amorphous indium-gallium oxide (1:1 In:Ga), O atom (bonded to 2 In and 1 Ga; 3.03 Å from the defect) at interstitial H (charge -1; as H on metal; nearest metals In at 1.8 Å, In at 2.1 Å, In at 3.1 Å, Ga at 3.3 Å and Ga at 3.3 Å) by LAK on r2SCAN geometries (remark: such values missed their lab check; a learned potential made the glass; usually not the lowest form at this charge; includes a lasting rearrangement of the glass) => quadrupole coupling C_Q of ¹⁷O 4.61 MHz